DFT results

Mg₈Rh₅ [Fd-3m] by DFT (r2SCAN) → formation energy -0.3 eV per atom
USc6C6 [P1] by DFT (r2SCAN) → formation energy -0.6 eV per atom
MnS₂Sc₂Se₂ [Cm] by DFT (r2SCAN) → formation energy -1.8 eV per atom
NSbThZn [P4/nmm] by r2SCAN+rVV10 → formation energy -1.2 eV per atom